theta-Al2O3 (space group C2/m), Mg on Al's site next to a vacancy of O, charge 0, spin 1/2, on the O site with 3 Al at a mean 1.83 Å and the Al site with 6 O at a mean 1.93 Å, about C1 symmetry, nucleus: O with 3 Al at 1.74 to 1.89 Å, 1.74 Å from the atom with the most spin, the higher in isotropic coupling's size of 2 such; HSE06 (remark: this charge is never the stable one); isotropic ¹⁷O hyperfine constant A_iso: -32.6 MHz; uniaxial hyperfine constant b of the oxygen-17 nucleus (A∥ = a + 2b): -6.53 MHz; quadrupolar coupling constant χ of oxygen-17: 4.03 MHz; quadrupole asymmetry parameter: 0.33; local spin population from Voronoi analysis: 0.041 electrons; s-projected spin magnetization within the atom's PAW sphere: 0.004 electrons
monoclinic HfO2 (space group P21/c), Sn on Hf's site next to Sn on Hf's site, charge -1, spin 1/2, about C1 symmetry, nucleus: O with 3 Hf at 2.14 to 2.19 Å and 1 Sn at 2.30 Å, 2.3 Å from the atom with the most spin; HSE06 (remark: this charge is never the stable one); isotropic ¹⁷O hyperfine constant A_iso: -110 MHz; uniaxial hyperfine constant b of the oxygen-17 nucleus (A∥ = a + 2b): -13.3 MHz; quadrupolar coupling constant χ of oxygen-17: -0.93 MHz; quadrupole asymmetry parameter: 0.20; local spin population from Voronoi analysis: 0.100 electrons; s-projected spin magnetization within the atom's PAW sphere: 0.012 electrons
monoclinic ZrO₂ (space group P2₁/c, #14), complex of a Ca dopant on a Zr site and an O monovacancy, charge +1, spin 1/2, on the O site with 3 Zr at a mean 2.09 Å, about C1 symmetry, nucleus: O with 4 Zr at 2.15 to 2.27 Å, 2.73 Å from the atom with the most spin; PBEsol on HSE06 geometries (remark: this charge is never the stable one); isotropic ¹⁷O hyperfine constant A_iso: -1.63 MHz; uniaxial hyperfine constant b of the oxygen-17 nucleus (A∥ = a + 2b): -3.81 MHz; quadrupolar coupling constant χ of oxygen-17: -0.83 MHz; local spin population from Voronoi analysis: 0.021 electrons